First-principles data

formula & symmetry & case & functional & remark & result \\
\hline
ZnPt$_{2}$Fe & Pmmm & ferromagnetic alignment & PBEsol & - & calculated band gap 0.00 eV \\
NiCoAl$_{3}$ & P3m1 & - & PBEsol & - & density of states within about 0.2 eV of the Fermi level 0.559 states/eV per atom; shear modulus (Hill average) 88.12 GPa; Young's modulus (Hill average) 220.2 GPa; elastic constant C11 255.2 GPa; elastic constant C12 97.82 GPa; elastic constant C13 76.85 GPa \\
Zn$_{2}$BeMgS$_{4}$ & I$\bar{4}$2m & - & HSE06 & - & energy of formation -1.13 eV per atom \\
InGa2Se4 & P-42m & - & PET-OMat-S (machine-learned potential) & - & energy of formation -0.49 eV per atom \\
TaPb$_{2}$ScO$_{6}$ & I4/m & - & LDA & doubtful: it includes the strain energy of another functional's geometry & energy of formation -2.74 eV per atom \\
Ag3SO4F & P-43m & -1.2% biaxial strain in the (001) plane & HSE06 & - & calculated band gap 2.59 eV \\
AgLiGe$_{2}$ & P$\bar{6}$m2 & - & PBEsol & - & energy of formation 0.57 eV per atom \\
ScYAsSb & R3m & - & OFR2 & - & energy of formation -1.37 eV per atom \\